First-principles data

iridium cobalt nickel silicide (IrCoNi2Si4) (Pm, monoclinic) | WC | N(E) within ~0.2 eV of EF: 0.347 states/eV per atom